Simulation summary

At the transition-state theory on r2SCAN+rVV10 level, the reaction Ru(tmm)(CO)3 → Ru(tmm)(CO)2* + CO (Ru(tmm)(CO)3 = tricarbonyl(trimethylenemethane)ruthenium) at a full inhibitor layer of (tert-butyl)(dimethylamino)dimethylsilane (bound by SiMe2(tBu)(NMe2) + H* → SiC6H15* + C2H7N; 2.1 per nm²), less one molecule per cell, on amorphous SiO2 with 4.1 OH per nm² (1.45 nm² cell, gas at 10 Pa) (remark: not checked against measurements; one patch of a glass that a learned potential made; the slab has a lower form; with estimated vibrations) shows a log10 of the net rate per site in s⁻¹, ignoring competing reactions (150 °C) of -15.7, a log10 of the net rate per site in s⁻¹, ignoring competing reactions (250 °C) of -13.0 and a log10 of the net rate per site in s⁻¹, ignoring competing reactions (350 °C) of -11.2.